pristine Cu(100), ordered monolayer of the carboxylic acid C11H5F17O2 (R-COOH → RCOO* + ½ H2, R = 1H,1H,2H,2H-perfluorodecyl), coverage 3.16 molecules nm⁻², 1 per surface cell
functional: optB88-vdW on rev-vdW-DF2 geometries
remark: not checked against measurements
reaction energy per molecule (from the uncoated surface and the gas, negative if favourable): -1.98 eV

pristine (0001) face of the α polymorph of Al2O3, ordered monolayer of the phosphonic acid C8H19O3P (R-PO(OH)2 → RPO3H* + H*, R = octyl, H* on a surface anion), coverage 2.56 molecules nm⁻², 1 per surface cell
functional: rev-vdW-DF2
remark: not checked against measurements; protons moved, so the layer isn't quite the equation's product; includes a rearrangement of the surface
reaction energy per molecule (from the uncoated surface and the gas, negative if favourable): -4.82 eV
reaction energy per area (from the uncoated surface and the gas, negative if favourable): -12.3 eV/nm²